Simulation summary

compound; symmetry; system; theory; remark; result
In3 Ti4; P6/mmm; -; r²SCAN+D3(BJ); -; enthalpy of formation -0.1 eV/atom
Ba2MnZn2Sb2O2; I4/mmm; -; optB88-vdW; -; net spin moment 0.5 μB/atom
CaSrICl3; R3m; -; r2SCAN; -; "lowest zone-center optical phonon frequency (negative if imaginary) 56.64 1/cm; ⟨ε∞⟩ 2.991; long-wavelength index of refraction (isotropic average) 1.729; optical birefringence (extraordinary minus ordinary) -0.026"
Ag1 In1 N2 Ti4; P-6m2; -; r2SCAN; -; DOS near EF (about ±0.2 eV) 0.511 states/eV per atom
Na2InSbI5Br; P1; -; r2SCAN; -; "crystallographic density Dx 4.146 g/cm^3; average nearest-neighbour interatomic distance 3.032 Å; lattice parameter a 7.831 Å; length of lattice vector b 7.883 Å; c lattice constant 8.562 Å; average distance between I and its 4 nearest neighbours 3.242 Å"
Ge2 Ni1 Ru1 Sr1; I-4m2; +3% isotropic strain within the (001) plane; AM05; -; cell volume per atom 18 Å^3/atom
Bi1 Ga1 Ge2 Se5; Cm; -; PBEsol; -; cell volume per atom 26 Å^3/atom
Ba2 Ru1 Se6 Sr1; I4/m; -; SevenNet-l3i5 (machine-learned potential); doubtful: the cell is unstable against strain in DFT; "C11 48.13 GPa; C12 54.95 GPa; C13 19.75 GPa; C33 74.95 GPa; C44 8.56 GPa"
C3 Ta1 Ti2; P-3m1; -; LDA; -; enthalpy of formation -0.9 eV/atom
Si1 Ti1 Zr1; P4/nmm; -; WC; -; enthalpy of formation -0.8 eV/atom
Rb3InH6; Fm-3m; -; WC; -; hole conductivity effective mass (directional harmonic mean) 1.672 m_0
C1 Ge3 Pb1 Si3; Amm2; +1.5% isotropic strain within the (010) plane; v2-sregTM; -; computed E_gap 0.0 eV
Ge2 Pb1 Sn1 Te6; P312; -; optB86b-vdW; doubtful: the cell and its end members may not have kept one structure; mixing energy relative to SnGeTe3 and PbGeTe3 in the P-31m structure -3.982 meV per atom
ordered In0.25Ga0.75Te0.5Se0.5; R3m; -0.5% isotropic strain within the (0001) plane; r²SCAN+D3(BJ); -; relative change in the (0001) interplanar spacing 0.329 %
SiF4; I-43m; -; rVV10; -; lowest zone-center optical phonon frequency (negative if imaginary) 118.9 1/cm
Au2 Ba1 Si1 Te4; I222; -; MACE-MPA-0 (machine-learned potential); -; enthalpy of formation -0.5 eV/atom